Calculated properties

Q: What does transition-state theory on r2SCAN+rVV10 give for MoCl5 adsorbed on a full inhibitor layer of aniline (bound by aniline → C6H6N* + ½ H2; 2.6 per nm²) on clean (110) facet of Mo (lateral cell area: 1.54 nm²) (remark: not checked against measurements; each molecule is taken to wait as the bound ion; the adsorbed precursor is ionized, so this holds only at about one per cell; with estimated vibrations)?
A: The Arrhenius activation energy of molecular desorption (400 °C) is 2.18 eV, the log10 of the prefactor of molecular desorption in s⁻¹ (400 °C) is 16.8, the log10 of the rate constant of molecular desorption in s⁻¹ (250 °C) is -4.1, the log10 of the rate constant of molecular desorption in s⁻¹ (400 °C) is 0.6 and the log10 of the rate constant of molecular desorption in s⁻¹ (550 °C) is 3.5.

Q: What does transition-state theory on optB88-vdW//r2SCAN+rVV10 give for (cyclopentadienyl)trimethoxohafnium adsorbed on Mo native oxide, modeled as a-MoO3 with 4.1 OH/nm² (lateral cell area: 1.46 nm²) (remark: not checked against measurements; includes a rearrangement of the surface; one patch of a glass that a learned potential made)?
A: The Arrhenius activation energy of molecular desorption (250 °C) is 1.99 eV, the log10 of the rate constant of molecular desorption in s⁻¹ (150 °C) is -1.3, the log10 of the rate constant of molecular desorption in s⁻¹ (250 °C) is 3.3, the log10 of the rate constant of molecular desorption in s⁻¹ (350 °C) is 6.3 and the log10 of the rate constant of molecular desorption in s⁻¹ (450 °C) is 8.5.